Simulation summary

| compound | system | theory | remark | O 1s XPS binding energy shift vs. the mean over O atoms in the defect-free film [eV] |
|---|---|---|---|---|
| a-InGaZnO4 model prepared by cooling at 3 K/ps | O atom (neighbours Ga at 1.81 Å (which has 4 O), Ga at 1.89 Å (4 O), In at 2.15 Å (6 O)), quenched structure 5, no defects | r2SCAN ΔSCF | not checked against measurements; a learned potential made the glass | 0.39 |